DFT results

RbMnF4·H2O [C2/c], (10-1) surface, ending in H over HO by r2SCAN+U -> surface energy σ 0.17 J/m2
Ba3Co(CN)3 [P63/m], (0001) surface plane, Ba3Co(CN)3-terminated, with Ba3Co(CN)3 beneath, from the bulk band edges by HSE06 -> ionisation energy 2.27 eV
YCuW2O8 [P-1], Mg_Y center, in the growth environment that most promotes this defect by r2SCAN with HSE06 band edges (remark: further charges may be stable) -> formation energy in the 0 charge state with the Fermi level at the valence band maximum 0.77 eV, formation energy in the -1 charge state with the Fermi level at the valence band maximum 1.21 eV
Ba3Si2B6O16 [P-1], V_B^{0} center, 2i, frac. coords. 0.47 0.3 0.98, μ_B at the B-rich limit by r2SCAN -> formation energy E_f 8.80 eV